First-principles data

Calculations on MnSrCs2Br6 (space group P-3m1) with r2SCAN+rVV10 yield a net magnetic moment μ of 0.50 μ_B/atom. With r2SCAN, we obtain for Al2NiCoMn4 (space group P-4m2) a net magnetic moment μ of 1.93 μ_B/atom. Calculations on InPd2Gd (space group Fm-3m) with r2SCAN yield a net magnetic moment μ of 1.81 μ_B/atom. Calculations on a (10-10) slab of Ni3Pt2Co (space group P-3m1) (film 9.1 angstroms in thickness) with HSE06 (remark: doubtful: the run may have ended in a false, metastable or unconverged electronic or spin state) yield a net magnetic moment μ of 0.91 μ_B/atom. Calculations on ZrNbNi2Ge4 (space group P4mm) with HISS yield a net magnetic moment μ of 0.18 μ_B/atom. With r2SCAN+SOC, we obtain for a (110) slab of full-Heusler Fe2TiSi (film 4.0 angstroms in thickness) (remark: doubtful) a net magnetic moment μ of 0.50 μ_B/atom. With TM, we obtain for a (11-20) slab of CuAgCo2 (space group R3m) (film 7.8 angstroms in thickness) a net magnetic moment μ of 0.89 μ_B/atom. With BEEF-vdW, we obtain for a (10-10) slab of Cu2Ni7 (space group P-62m) (film 11.7 angstroms in thickness) a net magnetic moment μ of 0.44 μ_B/atom.